Calculated properties

Task: estimate the DFT (PBEsol) result for the (010) surface of SrPtIn in Pnma (6.8 Å film).
Answer: surface formation energy 0.89 J m-2

Task: estimate the DFT (r2SCAN) result for a neutral vacancy on the As sublattice (next to 6 Ca and 3 Cu) in CuCaAs in P31m (calculated in a cell of 27 atoms).
Answer: mean outward NN displacement Δr around the defect 0.018 Å and maximum change in position of a host atom 0.240 Å